In2NAs (P3m1), -1.5% biaxial strain in the (10-10) plane by PET-MAD-S 1.6 (machine-learned potential) -> volume 21 Å³/atom
Al$_3$PBiSb (P3m1, trigonal) by PBE0 -> computed smallest direct gap 1.117 eV
Ba$_4$PoTe$_3$ (Pm$\bar{3}$m, cubic) by DFT-PBEsol -> mean electron effective mass 0.35 m_e
ordered Ba$_{0.75}$Ca$_{0.25}$Se (Cmmm, orthorhombic) by DFT-PBEsol -> static dielectric constant 15